Simulation summary

formula & system & method & remark & result \\
\hline
reaction CH3OH* → CH3* + OH* on Ru(0001) precovered with 1.9 (MeCp) per nm² & slab cell with a surface area of 1.59 nm² & RPBE//rev-vdW-DF2 & not checked against measurements & energy change of the surface reaction, each species adsorbed on its own -0.56 eV \\
elementary step CH3C(O)CHC(CH2)O* → CH3CCHC(CH2)O* + O* on the Al/Cu-terminated θ-CuAl2(101) surface & - & r2SCAN+rVV10//rev-vdW-DF2 & not checked against measurements & energy change of the surface reaction, each species adsorbed on its own -0.99 eV \\
the reaction CH3OH* → CH2OH* + H* on Ir(111) precovered with 3.9 CO per nm² & 1.03 nm² cell & optB88-vdW//rev-vdW-DF2 & not checked against measurements & energy change of the surface reaction, each species adsorbed on its own 0.03 eV \\
dissociation of adsorbed AlClI3 into AlI3* and Cl* on Al-terminated ZrAl3(110) (D0₂₃ structure) & - & rev-vdW-DF2 & this method puts whole depositions too far uphill & energy change of the surface reaction, each species adsorbed on its own -1.11 eV \\
amorphous SiO2 with 4.1 OH per nm² & reaction O-H* + O-La(OH)2* → (O)2La(OH)* + H2O (condensation; following O-H* + LaCp3 → O-La(C5H5)2* + CpH and then O-La(C5H5)2* + H2O → O-La(C5H5)(OH)* + CpH and then O-La(C5H5)(OH)* + H2O → O-La(OH)2* + CpH; the grafted La is bonded to two O and three OH of the surface), 1.45 nm² cell & HSE06-D3(BJ)//r2SCAN+rVV10 & not checked against measurements; one patch of a glass that a learned potential made; other bonds change too; the initial surface has a lower form & reaction energy ΔE with the products at infinite separation 0.38 eV; reaction energy with the products still adsorbed -0.53 eV \\
elementary step cyclo[CCH2CHCHCCH2CHCH]* → cyclo[CCH2CHCHCCHCHCH]* + H* on the Rh(100) surface & - & optB88-vdW//rev-vdW-DF2 & not checked against measurements & energy change of the surface reaction, each species adsorbed on its own -0.05 eV \\
the reaction SiClI3* → SiClI2* + I* on Co/Si-terminated CoSi2(110) & - & optB88-vdW//rev-vdW-DF2 & not checked against measurements & energy change of the surface reaction, each species adsorbed on its own -1.39 eV \\
the reaction AlH3Cl* + NiCl* → AlH2Cl* + NiHCl* on Al-terminated Ni2Al3(10-11) & - & optB88-vdW//rev-vdW-DF2 & this method puts whole depositions too far uphill & energy change of the surface reaction, each species adsorbed on its own -0.10 eV \\
SiCl3F* dissociation to SiCl3* + F* over Si-terminated HfSi(210) (lattice constants b < c < a) & - & r2SCAN+rVV10//rev-vdW-DF2 & not checked against measurements & energy change of the surface reaction, each species adsorbed on its own -1.63 eV \\
the reaction BHF2* → BF2* + H* on Pt(111) & - & optB88-vdW//rev-vdW-DF2 & not checked against measurements & energy change of the surface reaction, each species adsorbed on its own -1.16 eV \\
dissociation of Al(CH3CH(CH2)CH3)2(acac)* into Al(CH3CH(CH2)CH3)(acac)* and CH3CH(CH2)CH3* on Al/Ru-terminated RuAl(110) & acac: acetylacetonate & rev-vdW-DF2 & this method puts whole depositions too far uphill & energy change of the surface reaction, each species adsorbed on its own -0.64 eV \\